Computed values

Zr2N (I41/amd), (001) surface, 7.1 Å film
functional: MS1
DOS near EF (about ±0.2 eV): 0.491 states/eV per atom

yttrium iridium germanide Y₂IrGe (P2₁/m), (100) slab, 10.7 Å thin film
functional: r²SCAN
surface energy γ: 1.2 J/m2

lanthanum carbide LaC₈ (P6/mmm)
functional: r2SCAN+SOC
E_form: -0.2 eV/atom

TiW₆ intermetallic (R3̄), (112̄0) slab, 5.9 Å thin film
functional: optB88-vdW
remark: doubtful: it includes the strain energy of another functional's geometry
surface energy γ: 3.7 J/m2

BaAg₂GeS₄ (I222), (001) slab, 8.0 Å thin film
functional: LDA
calculated bandgap: 1.6 eV
measured: bulk BaAg2GeS4 (tetragonal, I-42m): band gap = 2.12 eV

Al (R3̄m), (112̄0) slab, 11.4 Å thin film
functional: vdW-DF-cx
E_vac − EF: 4.0 eV
measured: Al (Fm-3m): work function = 4.3 eV (approximate value)

Sc₃AsSe₂ (C2/m)
functional: HSE06
calculated bandgap: 0.0 eV

Ag₂CdSiS₄ (Pmn2₁), Ta incorporated on the Cd sublattice (Ta(Cd)), on 1 of 4 sublattice sites
functional: r²SCAN
total spin magnetic moment of the cell: 0.926 μB
largest local magnetic moment (spin contribution): 0.270 μB

Ir₄Ni intermetallic (R3̄m), (101̄1) slab, 9.3 Å thin film
functional: SCAN+rVV10
E_vac − EF: 5.4 eV

In2Ga5P6As (P1), Al substituting for In (next to 2 As and 2 P), 1 in 4
functional: PET-OMat-S (machine-learned potential)
ΔE_sub: -0.8 eV

lithium technetium fluoride LiTcF₆ (Fm3̄m)
functional: PBEsol+DMFT
highest long-lived on-site d-electron moment in the paramagnetic (PM) phase: 1.807 μB
maximum short-time (τ = 0) d-shell moment: 2.142 μB

Ba₆Ag₅Ga intermetallic (C2/m), neutral missing Ag atom (v(Ag)) (site 1 of 3), 24-atom supercell, elemental reference states
functional: PET-OMat-S (machine-learned potential)
E_form: 0.5 eV

ScZrInGa intermetallic (P4mm)
functional: r²SCAN
cell volume per atom: 20 Å^3/atom

magnesium cadmium mercury telluride Mg₂CdHgTe₄ (P3m1), (112̄0) slab, 9.2 Å thin film
functional: SOGGA
ionization potential: 5.4 eV

zinc mercury sulfide Zn₅HgS₆ (P1)
functional: PET-MAD-S 1.6+D3(BJ) (machine-learned potential)
Debye temperature ΘD from the average sound velocity: 331.0 K

Co₂Ni₃Cu₂ intermetallic (I4mm)
functional: PBEsol
DOS near EF (about ±0.2 eV): 0.860 states/eV per atom
spin polarisation in the vicinity of the Fermi level: -61.44 %
largest local magnetic moment (spin contribution): 1.706 μB

Hf₃Cr₃AsP₂ (P6̄2m)
functional: PBEsol+DMFT
highest long-lived on-site d-electron moment in the paramagnetic (PM) phase: 0.421 μB
maximum short-time (τ = 0) d-shell moment: 1.968 μB
quasiparticle mass enhancement: 1.371

Nb₈Pd intermetallic (I4/mmm), neutral missing Nb atom (v(Nb)) (8-fold site), Pd-rich environment, 27 atoms per supercell
functional: HSE06
remark: doubtful: it includes the strain energy of another functional's geometry
E_form: 3.1 eV

Pt₃Ni₇ intermetallic (Pmm2), Cu incorporated on the Ni sublattice (Cu(Ni)) (site 3 of 7), on 1 of 28 sublattice sites
functional: r²SCAN
DOS near EF (about ±0.4 eV): 1.091 states/eV per atom
spin polarisation in the vicinity of the Fermi level: -61.90 %
total spin magnetic moment of the cell: 24.43 μB
largest local magnetic moment (spin contribution): 0.869 μB

RhCu₅ intermetallic (R32), (101̄0) slab, 6.4 Å thin film
functional: HSE12
DOS near EF (about ±0.2 eV): 0.319 states/eV per atom

thallium chromium osmium oxide TlCrOsO₆ (P312)
functional: PBEsol+SOC
remark: doubtful: the moment doesn't fit the electron count, so bands are partly filled on this k-mesh
largest local magnetic moment (spin contribution): 1.816 μB
magnitude of the largest atomic orbital magnetic moment: 0.065 μB

zirconium platinum antimonide Zr₆PtSb₂ (P31m), Pb incorporated on the Sb sublattice (Pb(Sb)), on 1 of 12 sublattice sites
functional: PBEsol
ΔE_sub: 1.4 eV

titanium vanadium carbide TiV₂C₂ (R3̄m), (112̄0) slab, 7.3 Å thin film
functional: r²SCAN
average nearest-neighbour interatomic distance: 1.965 Å
film thickness t from the outermost nuclear positions: 5.916 Å
minimum interatomic distance: 1.882 Å

titanium molybdenum nitride Ti₅Mo₃N₄ (Pmm2), neutral missing Ti atom (v(Ti)) (site 2 of 5), 24-atom supercell, elemental reference states
functional: MACE-MPA-0 (machine-learned potential)
E_form: 3.5 eV